Simulation summary

1. H_i defect in amorphous In-Si oxide, cation ratio In:Si = 5:1: HSE06 (relaxed in HSE06) (remark: a learned potential made the glass; not checked against measurements; the RPA puts such levels lower in energy) sample-to-sample spread (1σ) in the +1/-1 transition level, with each charge at its most stable site and only the hydride form at charge -1 0.15 eV
2. H_i defect in amorphous Sn-Zn oxide, cation ratio Sn:Zn = 1:1: HISS (remark: a learned potential made the glass; not checked against measurements) sample-to-sample spread (1σ) in the +1/-1 transition level, with each charge at its most stable site and only the hydride form at charge -1 0.12 eV